crystal & symmetry & system & theory & result \\
\hline
gamma-GaSe & R3m & vanadium at the Ga position (site 2 of 2), 12.5% V doping & rVV10 & M$_{tot}$ per cell 2 Bohr magnetons; max. atomic spin moment m$_{s}$ 1.797 Bohr magnetons \\
monoclinic Al$_{7}$As$_{2}$Sb$_{5}$ & Cm & - & HISS & calculated largest spacing between adjacent energy levels near the Fermi level 1.335 eV; calculated HOMO-LUMO energy gap ΔE$_{HL}$ 1.335 eV \\
cubic Nb$_{3}$Au & Pm-3n & Rh$_\text{Au}$, 1 out of 8 & HSE06 & ΔE$_{sub}$ -1.27 eV \\
tetragonal ZrRu$_{2}$Si$_{2}$ & I4/mmm & - & MACE-MPA-0 (machine-learned potential) & B$_{0}$ 196 GPa \\